Calculated properties

Within r2SCAN, an O atom (bonded to 2 In and 2 Zn; to 2 In and 1 Zn without the defect; 2.45 Å from the defect) at an O vacancy holding two H (charge 0; as one H on metal and a hydroxyl; the missing O was bonded to 3 In; nearest metals In at 2.0 Å, In at 2.1 Å, In at 2.3 Å, Zn at 3.0 Å and Zn at 3.2 Å) in amorphous InGaZnO4 (remark: not checked against measurements; a learned potential made the glass; it may ionize in a larger cell; includes a lasting rearrangement of the glass; with the core hole its sign may differ) is found to have a ΔEB(O 1s, initial state) with respect to the pristine-film O average of -0.35 eV and an O 1s binding energy shift in the initial-state approximation, relative to the same atom without the defect of 0.60 eV.